First-principles data

Crystal  Space group  System  Functional  Remark  Result
Br3HgITi2  Cm  -  r²SCAN  -  volume 30.3 Å³/atom
Ba2OsInO6  Fm-3m  -  GGA-PBEsol  not the ground state; without LO-TO splitting  top optical phonon 791 cm-1
CMn3Pd  Pm-3m  -  HSE  not the ground state  density of states within about 0.2 eV of the Fermi level 0.340 states/eV per atom; spin polarisation near the Fermi level -4.05 %; largest spin moment on one atom 3.868 μB
Ag2CdZr  I-4m2  -  GGA-PBEsol  -  bulk modulus 116 GPa
C4CrHfSi2  P3m1  lattice parameters set to HfMoSi2C4 values  r2SCAN+SOC  -  largest spin moment on one atom 2.219 μB; largest orbital moment on one atom, in size 0.016 μB
AsN3Nb2Ta2  Pmm2  -  r²SCAN  -  lowest optical phonon at the zone centre (negative if imaginary) 83.62 cm⁻¹
AlB3N3P  R3m  -  MACE-MPA-0 (machine-learned potential)  -  bulk modulus 235 GPa
Mg2NbO6Ti  R3  -  r²SCAN  -  density of states within about 0.2 eV of the Fermi level 0.401 states/eV per atom; spin polarisation near the Fermi level 99.76 %; largest spin moment on one atom 0.435 μB